DFT results

According to HSE06, PtO$_8$ICl [R3] has a calculated energy band gap of 1.1 eV.
According to PBE, NiCoPt$_6$Si$_8$ [Cm] (+1% isotropic strain within the (001) plane) has a calculated energy band gap of 0.0 eV.
According to WC, NiCo$_2$Ru$_2$Si$_{10}$ [R3m] has a calculated energy band gap of 0.0 eV.
At the PBEsol level, FeCo2 [P-3m1] shows a calculated energy band gap of 0.0 eV.
At the PBEsol level, PbYPO [P4/mmm] shows a calculated energy band gap of 0.0 eV.
At the HSE06@PBE level, B$_2$NP [P$\bar{6}$m2] shows a calculated energy band gap of 0.8 eV.
At the GW (G0W0 from PBE) level, SiGe$_3$ [P3m1] (+1.5% isotropic strain within the (0001) plane) shows a calculated energy band gap of 0.5 eV.
According to r2SCAN, VTiHfN$_3$ [P$\bar{3}$m1] has a calculated energy band gap of 0.0 eV.